Pt2Cu2Mn (R-3m), on the lattice of Pt2Cu2Al; PET-OMat-S (machine-learned potential); shear modulus (Hill average) 67.97 GPa; Young's modulus (Hill average) 178.0 GPa; elastic constant C11 258.4 GPa; elastic constant C12 94.54 GPa; elastic constant C13 109.8 GPa; elastic constant C33 256.5 GPa
monoclinic TaTe₂ (C2/m), pressure: 3 GPa; r2SCAN+D3(BJ); longest distance from Ta to its first shell of neighbours 2.879 Å; change in volume -6.086 %
C₄H₆S₄ (P2₁/c); SevenNet-0 (machine-learned potential) (remark: doubtful: it includes the strain energy of another functional's geometry); energy of formation -0.03 eV per atom
Fe₄Sb₄Se₃S (P1), pressure: 5 GPa; r2SCAN; volume 16.9 Å³ per atom
HfTaF6 (Fm-3m); LDA (remark: doubtful: it includes the strain energy of another functional's geometry); energy of formation -3.01 eV per atom
WHf₂O₆ (C2); HSE06; theoretical smallest direct gap 2.079 eV
Ti₂SnN (P6₃/mmc); r2SCAN; energy of formation -1.18 eV per atom
Ba₆MoWO₁₂ (R3̄), under biaxial strain of -1% in the (101̄0) plane; PBEsol; energy relative to the unstrained cell 1.521 meV/atom; mean in-plane stress, positive in tension -1.193 GPa